formula & space group & method & bulk modulus [GPa] \\
\hline
CsCl-type RuGa & - & PET-MAD-S 1.6 (machine-learned potential) & 187 \\
NaLaW2Se8 & I-4 & PET-OMat-S (machine-learned potential) & 30 \\